Simulation summary

PBEsol ΔSCF on HSE06 geometries run on amorphous Hf0.5Zr0.5O2 on amorphous SiO2, Zr atom (bonded to 1 H at 1.94 Å and 6 O at 2.13 to 2.67 Å; bonded to the added H; 5.5 Å into the amorphous Hf0.5Zr0.5O2 from the interface) at interstitial H (charge -2; spin moment 1 μB; 4.5 Å into the amorphous Hf0.5Zr0.5O2 from the interface) in a stack (remark: atoms' shifts narrowly missed their lab check; one small model of the interface; the mean of any spin-split line; includes a wider rearrangement of the stack) finished: core-level Zr 3d binding-energy shift (relative to the same atom without the defect) = -1.33 eV